Simulation summary

| Crystal | Symmetry | System | Theory | Remark | Highest zone-center phonon frequency [cm-1] |
|---|---|---|---|---|---|
| As1 Ga3 In1 P1 Sb2 | Pmm2 | -3% axial strain in the [001] direction | DFT (PBEsol) | without LO-TO splitting | 309 |